First-principles data

SnAt₂ (P6₃mc), atomically thin sheet, N = 3 layers by LDA => ionisation energy 5.67 eV
ordered Hf₀.₆Zr₀.₄S₀.₄Se₁.₆ (Cm), atomically thin sheet, thickness 1 layer by HSE06+D3(BJ) => ionisation energy 6.25 eV
In₂Cs₂As₂O(110) surface (C2/m), 12.1 Å slab by LDA => ionisation energy 3.52 eV
NbInO₃ (R3̄), atomically thin sheet, N = 2 layers by HSE12 => ionisation energy 4.54 eV
ordered Mg₀.₂₅Zn₀.₇₅O, film with its surfaces parallel to the (100) planes, with a thickness of about 11 Å by WC => ionisation energy 4.66 eV
WMoS3Se (C2/m), sheet, 3 layers by vdW-DF-cx (remark: doubtful) => ionisation energy 5.06 eV
ordered Ga₀.₂Al₀.₈As₀.₄Sb₀.₆(010) surface (Cm), 4.2 Å slab by HISS+SOC => ionisation energy 5.94 eV
K₂SCl₆(110) surface (C2/m), 11.1 Å slab by r2SCAN+D3(BJ) => ionisation energy 6.59 eV
Ga₂Si₂O₇(110) surface (C2/m), 14.5 Å slab by HISS => ionisation energy 9.87 eV
Li2CaI4 (C2/m), (110) surface, 17.3 Å film by PBEsol => ionisation energy 6.51 eV
ordered Sn₀.₅Ge₀.₅SSe (Cm), atomically thin sheet, thickness 1 layer by HSE06+D3 (remark: doubtful) => ionisation energy 6.41 eV
AlSiP3 (Pnma), (100) surface, 8.8 Å film by PBEsol (remark: doubtful: the cells may differ in a second way, such as a distortion that only some of them made, so their differences needn't come from the stated change) => ionisation energy 4.94 eV
AuO(110) surface (P2₁/c), 14.0 Å slab by HISS => ionisation energy 7.07 eV
ordered CdSe₀.₅Te₀.₅(010) surface (Cm), 4.5 Å slab by HISS => ionisation energy 6.50 eV
Ta₃TeI₇ (P6₃mc), atomically thin sheet, thickness 1 layer by optB88-vdW (remark: doubtful) => ionisation energy 5.33 eV
LiSnBr3 (P21/m), (010) surface, 4.3 Å film by PBEsol => ionisation energy 6.18 eV
ZrRb₂Cl₂I₄(001) surface (C2/m), 6.4 Å slab by HSE06 => ionisation energy 6.53 eV
ordered Mg₀.₅Zn₀.₅Se₀.₇₅Te₀.₂₅(010) surface (Cm), 8.3 Å slab by LDA => ionisation energy 6.05 eV
Al3BN2P2 (P3m1), (11-20) surface, 4.9 Å film by r2SCAN => ionisation energy 5.49 eV
LuSbI6 (C2), sheet, 3 layers by r2SCAN+D4 => ionisation energy 6.35 eV
CdRb₂Cl₂Br₂(001) surface (I4/mmm), 8.4 Å slab by PBEsol => ionisation energy 5.89 eV
ordered W₀.₅Mo₀.₅S₀.₅Se₁.₅, neutral Se-site vacancy (site 2 of 3) in a sheet, 36-site supercell by HISS (remark: doubtful) => ionisation energy 6.12 eV
RbZnP (P63/mmc), (11-20) surface, 4.1 Å film by HISS => ionisation energy 3.29 eV
Ca₂SF₂, film with its surfaces parallel to the (112̄0) planes, thickness t ≈ 10 Å (ordered-cell indices), Zn substitution at the outermost Ca sites by HSE06 => ionisation energy 7.15 eV